First-principles data

With PET-MAD-S 1.6+D3(BJ) (machine-learned potential), we obtain for As substituting for P in GaP (R-3m) (under +0.75% of biaxial strain in the (0001) plane, 1 in 14) a substitution energy of 0.22 eV.
Calculations on ordered Hf₀.₅Zr₀.₅Ru (Fm3̄m, No. 225) with PBE yield a calculated band gap Eg of 0.00 eV.
Calculations on AlGa₄In₃O₁₂ (R3, No. 146) with PBEsol (remark: doubtful) yield a hole eff. mass (directional harmonic avg.) of 2.362 m_0.
With RPBE, we obtain for the (110) surface of NbMo (Pm-3m) (9.1 Å film) an electronic density of states near the Fermi level (within about 0.2 eV) of 0.860 states/eV per atom.
Calculations on N₅NbTi₂Zr₂ (C2/m, No. 12) with PBE yield an electronic density of states near the Fermi level (within about 0.2 eV) of 0.403 states/eV per atom.
Calculations on the (11-20) surface of Ga5As4Sb (R3m) (4.1 Å film) with PBE yield an ionisation energy of 5.13 eV.
With PBE, we obtain for a NiSi(010) slab (Pmmn, No. 59) (4.9 Å film) a surface energy per unit area of 1.64 J m⁻².
With PBEsol, we obtain for Al₅N₆Y (P2/m, No. 10) a hole eff. mass (directional harmonic avg.) of 0.514 m_0.
Calculations on an AsGa₃PSb(112̄0) slab (P3m1, No. 156) (6.1 Å film) with PBEsol yield a surface energy per unit area of 0.64 J m⁻².
In experiments on O2Si (P41212), a = 4.97, c = 6.93 Å (low cristobalite). Calculations on α-cristobalite O₂Si (P4₁2₁2, No. 92) with r2SCAN yield a unit-cell parameter a of 4.991 Å and a c-axis length of 6.932 Å.
Calculations on Pb₃S₄Sn (Cmmm, No. 65) with PBE yield a mean atomic volume of 26.7 Å³ per atom.
With PBE, we obtain for Co₃GaHfTa (P6̄m2, No. 187) a ΔHf of -0.35 eV/atom.
With RPBE, we obtain for Ge₃N₄ (I4̄3d, No. 220) a calculated widest gap in the density of states around EF of 1.669 eV and a calculated electronic gap between occupied and empty levels of 1.669 eV.
Calculations on GeLi₈O₈Si (Amm2, No. 38) with PBE yield a static dielectric constant ε0 of 7.4.
With PET-OMat-S (machine-learned potential), we obtain for Hf₂NiPtSn₂ (R3m, No. 160) a C44 of 72.58 GPa, a Poisson's ratio (Hill) of 0.273, a polycrystalline longitudinal elastic wave velocity vl of 4.416 km/s, a transverse sound velocity vt of the polycrystalline aggregate of 2.466 km/s and a Debye temperature from elastic constants of 299.2 K.
With PBE, we obtain for a neutral O vacancy (next to 2 Ti) in Pb2ZrTiO6 (Amm2) (30-atom cell) an average nearest-neighbor outward relaxation at the defect site of 0.164 Å and a largest displacement of a host atom of 0.254 Å.
Calculations on the (010) surface of wolframite InTaO4 (P2/c) (17.4 Å film) with HSE06@PBE yield an ionisation energy of 8.26 eV.
With SevenNet-0 (machine-learned potential), we obtain for a Zn atom occupying an Al lattice site (site 2 of 5) in ordered W₀.₅Mo₀.₅Al₅ (P312, No. 149) (1 in 30) a substitution energy of 0.51 eV.
Experimentally, Pd (fcc, Fm-3m) has a mean surface energy of 2.1 J/m². Calculations on the (111) surface of Pd (Fm-3m) (9.1 Å film) with PBE yield a surface energy per unit area of 1.34 J m⁻².
With PBE, we obtain for ordered CdSe₀.₅S₀.₅ (P4/mmm, No. 123) a bulk elastic modulus of 66 GPa.
With PBEsol, we obtain for neutral antisite Co on the Ni sublattice in CoCu₄Ni (R3̄m, No. 166) (24-atom cell, from the pure elements) a formation enthalpy of 0.74 eV.
Calculations on a neutral N-on-Se antisite in ZnN2H4Se (P21) (32-atom cell) with optB88-vdW yield a net μ_spin per cell of 1 μ_B and a maximum spin magnetic moment on a single atom of 0.819 μ_B.
With PBE+D3(BJ), we obtain for a neutral vacancy on the In sublattice (next to 3 As and 1 P) in As₂In₃P (P3m1, No. 156) (24-atom cell, from the pure elements) (remark: doubtful: it includes the strain energy of another functional's geometry) a formation enthalpy of 3.54 eV.
With r2SCAN, we obtain for a sheet of Sb2Te3 (R-3m) (1 layer) a hole eff. mass (directional harmonic avg.) of 0.209 m_0.